Calculated properties

formula & space group & system & theory & remark & result \\
\hline
rhombohedral In$_3$Sn$_2$GeSb$_3$ & R3 & - & PBEsol & - & B$_0$ 44 GPa \\
TaAu & P4/nmm & - & vdW-DF3-opt1 & doubtful & mean Fermi velocity ⟨v$_F$⟩ 4.972 10⁵ m/s \\
monoclinic Ba$_4$Pt & P2/m & - & HSE06 & - & calculated electronic band gap 0.00 eV \\
Hg3S2Se & Pmn21 & - & PBEsol & - & polycrystalline shear modulus in the Voigt-Reuss-Hill approximation 15.19 GPa; Hill-averaged Young's modulus 41.84 GPa; Voigt-Reuss-Hill Poisson ratio ν$_{VRH}$ 0.378; v$_L$ (polycrystal) 3.147 km/s; shear sound speed (polycrystalline) 1.396 km/s; Debye temperature derived from elastic moduli 157.4 K \\
tetragonal Cs$_2$SeCl$_4$Br$_2$ & I4/mmm & - & r2SCAN & - & CBM effective mass 0.58 mₑ \\
rhombohedral HfSi$_5$C$_6$ & R3 & (0001) plane strained biaxially by +3%, remaining dimensions unchanged & r2SCAN+D3(BJ) & - & calculated electronic band gap 1.68 eV \\
rhombohedral SrCaCuGa & R3m & - & optB86b-vdW & doubtful: it includes the strain energy of another functional's geometry & enthalpy of formation -0.26 eV/atom \\
Gd3GaO & P-4m2 & - & r2SCAN & - & c$_{33}$ 158.4 GPa; c$_{44}$ 39.71 GPa; highest Γ-point phonon frequency of the simulation cell 410.2 cm^-1; maximum spin magnetic moment on a single atom 7.091 μB; Voigt-Reuss-Hill Poisson ratio ν$_{VRH}$ 0.269; v$_L$ (polycrystal) 4.135 km/s \\
cubic ZrRuS & F-43m & - & HSE06 & - & calculated minimum vertical band gap 0.795 eV \\
PtCoO2 & R-3m & +1.2% biaxial strain in the (0001) plane & SCAN & doubtful: the average over energy may be far from the value at the Fermi level itself, and can even change the other way & DOS within ~0.2 eV of E$_F$ 0.119 states/eV per atom \\
tetragonal B$_2$NP & P-4m2 & - & r2SCAN & - & enthalpy of formation -0.36 eV/atom \\
C15 YbCo$_2$ & - & (001) plane strained biaxially by +3%, remaining dimensions unchanged & SevenNet-0 (machine-learned potential) & - & lowest optical phonon frequency at Γ (imaginary shown as negative) -37.85 cm^-1 \\